DFT results

According to DFT-HSE06, CoV₅(PO₄)₆ (P1) has a computed band gap of 0.70 eV.
At the r2SCAN+rVV10 level, C₁₂H₂₄HgI₂O₆ (C2/m) shows a computed band gap of 3.40 eV.
At the DFT-HSE06 level, C18H14ClF3O2 (P21) shows a computed band gap of 4.55 eV.
At the DFT-HSE06 level, Co₂NiInN (P4/mmm) shows a computed band gap of 0.00 eV.
At the DFT-HSE06 level, β-CdUO₄ shows a computed band gap of 3.86 eV.
According to DFT-HSE06, K3TiBr6 (P21/c) has a computed band gap of 2.72 eV.
According to DFT-HSE06, Cs₃Au₂F (Cmcm) has a computed band gap of 2.56 eV.
At the DFT-HSE06 level, ordered CaAu₂Sn₀.₅Ge₁.₅ (P-4m2) shows a computed band gap of 0.00 eV.
At the DFT-HSE06 level, OsOBr₂ (Immm) shows a computed band gap of 1.70 eV.
At the DFT-HSE06 level, hexagonal perovskite BaNiO₃ shows a computed band gap of 3.24 eV.
According to DFT-r2SCAN, CsRbGa₂As₂O₇ (Imm2) has a computed band gap of 4.14 eV.
According to DFT-HSE06, Ba₂Ti₁₁O₂₄ (P1) has a computed band gap of 4.36 eV.
According to DFT-HSE06, Na2CeInS4 (P2/m) has a computed band gap of 1.70 eV.
According to DFT-HSE06, Rb2PdH4 (P42/mnm) has a computed band gap of 4.33 eV.
At the DFT-r2SCAN level, ordered Hf₁.₅Zr₀.₅Au (P4mm) shows a computed band gap of 0.00 eV.
At the DFT-HSE06 level, KFeAlH6 (P312) shows a computed band gap of 3.54 eV.